## otherwise clean Si(001)-2×1, reaction SiHCl* → SiCl* + H* (decomposition of an adsorbed fragment; the group's H moves to a surface Si atom that is two bonds from its site) bridging the two atoms of one dimer (Si and Si), 2.36 nm² cell
rev-vdW-DF2//r2SCAN+rVV10 results
remark: not checked against measurements; the path was followed in a higher electronic state
ΔE_rxn: -0.02 eV

## a-In–Ga–Zn–O with cation ratio In:Ga:Zn = 5:1:6, O atom (bonded to 2 In and 2 Zn; 3.40 Å from the defect) at interstitial H (charge +1; as a hydroxyl; nearest metals Zn at 2.5 Å, In at 2.5 Å, Ga at 2.6 Å, Zn at 2.7 Å and Zn at 3.0 Å)
LAK on r2SCAN geometries results
remark: such values missed their lab check; a learned potential made the glass; includes a lasting rearrangement of the glass
¹⁷O quadrupolar coupling constant C_Q: -1.45 MHz

## Al3Zr (space group I4/mmm), off-center C on Al's site, the 4e Al site, D023 structure
DFT (r2SCAN) results
remark: not checked against measurements
defect formation energy relative to the lowest-energy C site at the Al-rich limit where a native defect becomes spontaneous: 2.25 eV
defect formation energy relative to the lowest-energy C site at the Zr-rich limit where a native defect becomes spontaneous: 1.21 eV
relative formation energy of C (most stable site = 0) at chemical potentials midway between the two limits: 1.68 eV

## TiO2 (anatase, 12 f.u.) with 4 of the Ti sites occupied by Al and 2 of the O sites vacant, minimum-energy configuration among those examined, no residual stress, sp. gr. C2/c, anatase parent-cell axes (a ≤ b), monodomain at constant strain and 0 K
DFT (LDA) results
remark: the same calculation in r2SCAN+rVV10 missed its lab check
smallest principal component of the static permittivity tensor: 13.4
second-largest principal static dielectric constant: 15.2
static dielectric constant κ along the highest-permittivity principal axis: 19.0

## process NbFCl2(g) + e⁻ → NbFCl(g) + Cl⁺(g) + 2e⁻
r2SCAN-D4//ωB97X-D3(BJ) results
remark: not checked against measurements
thermochemical threshold at 0 K: 17.49 eV

## bare Mo(110), tetrakis(dimethylamido)molybdenum adsorbed on a full inhibitor layer of butanethiol (bound by BuSH → C4H9S* + ½ H2; 5.9 per nm²), less one molecule per cell,, 1.54 nm² cell, gas at 10 Pa
transition-state theory on optB88-vdW//r2SCAN+rVV10 results
remark: not checked against measurements; its electronic state is in doubt; with estimated vibrations
log10(equilibrium coverage) of the molecularly adsorbed species at 250 °C, as a fraction of sites and with reactions neglected: -7.7

## zinc blende AlN doped with 8.33% Nd on the cation sites, unstressed, disorder represented by a single Al44Nd4N48 quasirandom cell
DFT (LDA) results
remark: the same calculation in HSE06 missed its lab check; 4f levels left out
computed band gap Eg (counting any defect levels): 2.80 eV

## Cu native-oxide surrogate, Cu2O(100) with 5.6 bridging OH per square nanometer, reaction [C4H10O3P]* + Ru(tmm)(CO)3 → [C4H10O3P]Ru(tmm)(CO)2* + CO (Ru(tmm)(CO)3 = tricarbonyl(trimethylenemethane)ruthenium) at a full inhibitor layer of butylphosphonic acid (bound by BuPO3H2 + OH* → PC4H10O3* + H2O; 5.6 per nm²), surface cell area 1.43 nm², p = 10 Pa
transition-state theory on rev-vdW-DF2//r2SCAN+rVV10 results
remark: not checked against measurements; from a constrained structure, not a true saddle; with estimated vibrations
Arrhenius activation energy referenced to the adsorbed state at 250 °C: 7.06 eV
base-10 logarithm of the unimolecular rate constant from the adsorbed state in s⁻¹ at 250 °C: -55.1
log10 of the reaction probability at 250 °C: -70.7